Calculated properties

| crystal | symmetry | system | functional | remark | result | observed |
|---|---|---|---|---|---|---|
| Al4BAs5 | Cm, monoclinic | neutral aluminum monovacancy (site 4 of 4), 30-atom cell, from the pure elements | PBE | - | defect formation energy 3.4 eV | - |
| TiTaAl6 | Cmmm, orthorhombic | indium substitutional on aluminum (site 3 of 3), 1 in 24 | PBEsol | - | DOS within ~0.4 eV of E_F 0.326 states/eV per atom | - |
| KNaTaNbO6 | F-43m, cubic | molybdenum substitutional on niobium, 1 in 4 | PBE | doubtful | net magnetic moment of the simulation cell (spin only) 0.052 Bohr magnetons; max. atomic spin moment m_s 0.034 Bohr magnetons | - |
| MgCo2 | P63/mmc, hexagonal | (10-10) facet, 4.1 Å film | PBEsol | - | E_surf 1.9 J/m^2 | - |
| Ge2AsP | - | silicon substitutional on arsenic (site 3 of 3) in a sheet, 16.7% Si | r2SCAN | - | net magnetic moment of the simulation cell (spin only) 1 Bohr magnetons; max. atomic spin moment m_s 0.228 Bohr magnetons | - |
| W2HfMoS4Se4 | Pm, monoclinic | - | r2SCAN+rVV10 | doubtful | DOS within ~0.4 eV of E_F 0.300 states/eV per atom | - |
| B2 cobalt aluminide | - | (110) facet, 16.1 Å film | PBEsol | - | DOS within ~0.2 eV of E_F 0.498 states/eV per atom | - |
| PtNiSi2 | Pmn21, orthorhombic | (100) facet, 3.5 Å film | PBE | - | DOS within ~0.2 eV of E_F 0.583 states/eV per atom | - |
| zinc-blende InP | F-43m | (110) surface, 8.3 Å film | PBEsol | - | theoretical band gap 1.3 eV | bulk InP (sphalerite, F-43m): band gap 1.35 eV (at Γ) |
| MnSiO4 | Cmmm, orthorhombic | neutral silicon monovacancy, 36-atom cell | PBE | - | net magnetic moment of the simulation cell (spin only) 0.000 Bohr magnetons; max. atomic spin moment m_s 2.117 Bohr magnetons | - |
| cubic zirconium nitride | - | niobium substitutional on zirconium, 25% Nb | r2SCAN | - | DOS within ~0.4 eV of E_F 0.397 states/eV per atom | - |
| TlBiSeTe | R3m | (11-20) surface, 6.5 Å film | PBE0@PBE | - | theoretical E_g (direct) 1.435 eV | - |